Computed values

PBE+D3(BJ) run on Sc2Bi2S3Te3 (Cm) finished: mean nearest-neighbour distance of Sc = 2.558 angstrom